Calculated properties

Calculations on Hf3Ru4Sn (Pmmm) with DFT-r2SCAN yield a unscreened plasma energy of free electrons of 1.59 eV, a least unscreened plasma energy over polarisations of 1.27 eV, a lowest plasmon of 16.27 eV, a sunlight absorbed by an opaque piece of 49 %, a daylight through a 10 nm film of 22 % and a width of hyperbolic range of 0.00 eV.
Calculations on hexagonal LaCuAgZn3 (P-6m2, hexagonal) with DFT-r2SCAN yield a unscreened plasma energy of free electrons of 5.10 eV, a least unscreened plasma energy over polarisations of 4.94 eV, a lowest plasmon of 12.01 eV, a plasmonic quality −ε1/ε2 at 633 nm of 0.38, a sunlight absorbed by an opaque piece of 34 % and a daylight through a 10 nm film of 27 %.
Calculations on cubic ScRuPdSn (F-43m, cubic) with DFT-r2SCAN yield a unscreened plasma energy of free electrons of 4.58 eV, a lowest plasmon of 14.15 eV, a sunlight absorbed by an opaque piece of 49 %, a daylight through a 10 nm film of 31 % and a mean interband ε2 from 800 to 2500 nm of 21.
With DFT-r2SCAN, we obtain for CaRhIrGa2 (P4/nmm) a unscreened plasma energy of free electrons of 3.91 eV, a least unscreened plasma energy over polarisations of 2.88 eV, a lowest plasmon of 13.53 eV, a plasmonic quality −ε1/ε2 at 633 nm of 0.30, a sunlight absorbed by an opaque piece of 38 % and a daylight through a 10 nm film of 22 %.
With DFT-r2SCAN, we obtain for orthorhombic Sc6Ag5Ga (Cmmm, orthorhombic) a unscreened plasma energy of free electrons of 3.67 eV, a least unscreened plasma energy over polarisations of 3.54 eV, a lowest plasmon of 11.43 eV, a plasmonic quality −ε1/ε2 at 633 nm of 0.15, a sunlight absorbed by an opaque piece of 45 % and a daylight through a 10 nm film of 45 %.
Calculations on orthorhombic Cu6AlGe (Pmm2, orthorhombic) with DFT-r2SCAN yield a unscreened plasma energy of free electrons of 7.31 eV, a least unscreened plasma energy over polarisations of 6.61 eV, a lowest plasmon of 16.89 eV, a plasmonic quality −ε1/ε2 at 633 nm of 1.1, a sunlight absorbed by an opaque piece of 26 % and a daylight through a 10 nm film of 38 %.
Calculations on hexagonal SrPdSb (P-6m2, hexagonal) with r2SCAN+rVV10 yield a unscreened plasma energy of free electrons of 4.72 eV, a least unscreened plasma energy over polarisations of 3.03 eV, a lowest plasmon of 1.65 eV, an interband onset of 0.56 eV, a width of clear window above plasmon of 0.00 eV and a sunlight absorbed by an opaque piece of 50 %.
With DFT-r2SCAN, we obtain for tetragonal ScZrAs2 (P4/mmm, tetragonal) a unscreened plasma energy of free electrons of 4.94 eV, a least unscreened plasma energy over polarisations of 4.83 eV, a lowest plasmon of 18.04 eV, a sunlight absorbed by an opaque piece of 54 %, a daylight through a 10 nm film of 39 % and a width of hyperbolic range of 0.00 eV.
With DFT-r2SCAN, we obtain for tetragonal Sc2MgRh4Ga (P4/mmm, tetragonal) a unscreened plasma energy of free electrons of 4.42 eV, a lowest plasmon of 12.96 eV, a plasmonic quality −ε1/ε2 at 633 nm of 0.41, a sunlight absorbed by an opaque piece of 42 %, a daylight through a 10 nm film of 36 % and a width of hyperbolic range of 0.00 eV.
With DFT-r2SCAN, we obtain for tetragonal BaPtAuAs2 (P4/nmm, tetragonal) a unscreened plasma energy of free electrons of 3.88 eV, a least unscreened plasma energy over polarisations of 2.69 eV, a lowest plasmon of 12.46 eV, a sunlight absorbed by an opaque piece of 47 %, a daylight through a 10 nm film of 35 % and a width of hyperbolic range of 0.00 eV.
With r2SCAN+U, we obtain for cubic SrNiO3 a unscreened plasma energy of free electrons of 3.63 eV, a lowest plasmon of 3.99 eV, a width of clear window above plasmon of 0.00 eV, a plasmonic quality −ε1/ε2 at 633 nm of 0.53, a sunlight absorbed by an opaque piece of 48 % and a daylight through a 10 nm film of 64 %.
With DFT-r2SCAN, we obtain for rhombohedral Sr3CaPd8 (R3m, rhombohedral) a unscreened plasma energy of free electrons of 2.94 eV, a lowest plasmon of 8.16 eV, a plasmonic quality −ε1/ε2 at 633 nm of 0.16, a sunlight absorbed by an opaque piece of 44 %, a daylight through a 10 nm film of 27 % and a width of hyperbolic range of 0.00 eV.
Calculations on Zr3TiCu2 (P4/mmm) with DFT-r2SCAN yield a unscreened plasma energy of free electrons of 3.63 eV, a least unscreened plasma energy over polarisations of 2.76 eV, a lowest plasmon of 15.73 eV, a plasmonic quality −ε1/ε2 at 633 nm of 0.33, a sunlight absorbed by an opaque piece of 38 % and a daylight through a 10 nm film of 27 %.
Calculations on Sc2ZrNi4Ge2Si2 (Immm) with DFT-r2SCAN yield a unscreened plasma energy of free electrons of 2.81 eV, a least unscreened plasma energy over polarisations of 2.34 eV, a lowest plasmon of 17.98 eV, a sunlight absorbed by an opaque piece of 49 %, a daylight through a 10 nm film of 23 % and a width of hyperbolic range of 0.00 eV.
With r2SCAN+rVV10, we obtain for monoclinic Sr3Au4As2 (C2/m, monoclinic) a unscreened plasma energy of free electrons of 3.55 eV, a least unscreened plasma energy over polarisations of 0.63 eV, a lowest plasmon of 12.12 eV, a sunlight absorbed by an opaque piece of 56 %, a daylight through a 10 nm film of 28 % and a width of hyperbolic range of 0.71 eV.
With DFT-r2SCAN, we obtain for Nb2FeAu (P4/mmm) a unscreened plasma energy of free electrons of 4.51 eV, a lowest plasmon of 12.75 eV, a plasmonic quality −ε1/ε2 at 633 nm of 0.22, a sunlight absorbed by an opaque piece of 34 %, a daylight through a 10 nm film of 20 % and a mean interband ε2 from 800 to 2500 nm of 63.
With DFT-r2SCAN, we obtain for cubic Mg17Ga12 (I-43m, cubic) a unscreened plasma energy of free electrons of 3.98 eV, a lowest plasmon of 12.87 eV, a plasmonic quality −ε1/ε2 at 633 nm of 1.1, a sunlight absorbed by an opaque piece of 18 %, a daylight through a 10 nm film of 11 % and a mean interband ε2 from 800 to 2500 nm of 103.
Calculations on Y2GaSn (P21/m) with DFT-r2SCAN yield a unscreened plasma energy of free electrons of 3.35 eV, a least unscreened plasma energy over polarisations of 2.06 eV, a lowest plasmon of 13.53 eV, a sunlight absorbed by an opaque piece of 53 %, a daylight through a 10 nm film of 32 % and a width of hyperbolic range of 0.00 eV.
Calculations on tetragonal YFe2B2 (I4/mmm, tetragonal) with DFT-r2SCAN yield a unscreened plasma energy of free electrons of 3.48 eV, a least unscreened plasma energy over polarisations of 3.35 eV, a lowest plasmon of 15.32 eV, a sunlight absorbed by an opaque piece of 47 %, a daylight through a 10 nm film of 25 % and a width of hyperbolic range of 0.00 eV.
Calculations on tetragonal MnNiRhGe (I-4m2, tetragonal) with DFT-r2SCAN yield a unscreened plasma energy of free electrons of 5.34 eV, a least unscreened plasma energy over polarisations of 4.20 eV, a lowest plasmon of 17.76 eV, a sunlight absorbed by an opaque piece of 44 %, a daylight through a 10 nm film of 25 % and a width of hyperbolic range of 0.00 eV.
Calculations on hexagonal CaPdAs (P-6m2, hexagonal) with DFT-r2SCAN yield a unscreened plasma energy of free electrons of 5.18 eV, a least unscreened plasma energy over polarisations of 3.47 eV, a lowest plasmon of 1.73 eV, an interband onset of 0.59 eV, a width of clear window above plasmon of 0.00 eV and a sunlight absorbed by an opaque piece of 48 %.
With DFT-r2SCAN, we obtain for Pt6CuGa2 (P42/mnm) a unscreened plasma energy of free electrons of 4.12 eV, a least unscreened plasma energy over polarisations of 3.91 eV, a plasmonic quality −ε1/ε2 at 633 nm of 0.42, a sunlight absorbed by an opaque piece of 35 %, a daylight through a 10 nm film of 23 % and a width of hyperbolic range of 0.00 eV.
With DFT-r2SCAN, we obtain for Zr2Rh (I4/mcm) a unscreened plasma energy of free electrons of 3.59 eV, a lowest plasmon of 10.26 eV, a sunlight absorbed by an opaque piece of 38 %, a daylight through a 10 nm film of 19 %, a width of hyperbolic range of 0.00 eV and a mean interband ε2 from 800 to 2500 nm of 45.
Calculations on BaRhZn2 (R3m) with DFT-r2SCAN yield a unscreened plasma energy of free electrons of 3.67 eV, a least unscreened plasma energy over polarisations of 2.19 eV, a lowest plasmon of 9.91 eV, a plasmonic quality −ε1/ε2 at 633 nm of 0.37, a sunlight absorbed by an opaque piece of 40 % and a daylight through a 10 nm film of 32 %.
With DFT-r2SCAN, we obtain for orthorhombic Ca6Ag5Sb (Immm, orthorhombic) a unscreened plasma energy of free electrons of 3.59 eV, a least unscreened plasma energy over polarisations of 2.90 eV, a lowest plasmon of 10.31 eV, a plasmonic quality −ε1/ε2 at 633 nm of 0.36, a sunlight absorbed by an opaque piece of 40 % and a daylight through a 10 nm film of 40 %.
With DFT-r2SCAN, we obtain for orthorhombic SrPt (Cmcm, orthorhombic) a unscreened plasma energy of free electrons of 1.69 eV, a least unscreened plasma energy over polarisations of 1.11 eV, a lowest plasmon of 6.78 eV, a sunlight absorbed by an opaque piece of 55 %, a daylight through a 10 nm film of 36 % and a width of hyperbolic range of 0.00 eV.
Calculations on hexagonal Zr4ZnGeC2 (P-6m2, hexagonal) with DFT-r2SCAN yield a unscreened plasma energy of free electrons of 3.45 eV, a least unscreened plasma energy over polarisations of 1.31 eV, a lowest plasmon of 17.07 eV, a plasmonic quality −ε1/ε2 at 633 nm of 0.00, a sunlight absorbed by an opaque piece of 46 % and a daylight through a 10 nm film of 31 %.
With DFT-r2SCAN, we obtain for CuAgZn (C2/m) a unscreened plasma energy of free electrons of 9.08 eV, a least unscreened plasma energy over polarisations of 8.82 eV, a lowest plasmon of 9.53 eV, a plasmonic quality −ε1/ε2 at 633 nm of 5.9, a sunlight absorbed by an opaque piece of 15 % and a daylight through a 10 nm film of 54 %.
With DFT-r2SCAN, we obtain for hexagonal Hf3PdCu2Al3 (P-62m, hexagonal) a unscreened plasma energy of free electrons of 2.90 eV, a least unscreened plasma energy over polarisations of 2.08 eV, a lowest plasmon of 16.26 eV, a sunlight absorbed by an opaque piece of 45 %, a daylight through a 10 nm film of 23 % and a width of hyperbolic range of 0.00 eV.
With DFT-r2SCAN, we obtain for hexagonal Hf3Rh2Al3 (P-62m, hexagonal) a unscreened plasma energy of free electrons of 3.91 eV, a least unscreened plasma energy over polarisations of 2.95 eV, a lowest plasmon of 16.71 eV, a plasmonic quality −ε1/ε2 at 633 nm of 0.08, a sunlight absorbed by an opaque piece of 39 % and a daylight through a 10 nm film of 19 %.
With DFT-r2SCAN, we obtain for monoclinic In7Sn3 (C2/m, monoclinic) a unscreened plasma energy of free electrons of 6.05 eV, a least unscreened plasma energy over polarisations of 5.39 eV, a lowest plasmon of 11.79 eV, a plasmonic quality −ε1/ε2 at 633 nm of 1.4, a sunlight absorbed by an opaque piece of 17 % and a daylight through a 10 nm film of 15 %.
With r2SCAN+rVV10, we obtain for K2TlTe2 (Ibam) a unscreened plasma energy of free electrons of 1.22 eV, a least unscreened plasma energy over polarisations of 0.62 eV, a lowest plasmon of 0.83 eV, a width of clear window above plasmon of 0.41 eV, a sunlight absorbed by an opaque piece of 75 % and a daylight through a 10 nm film of 70 %.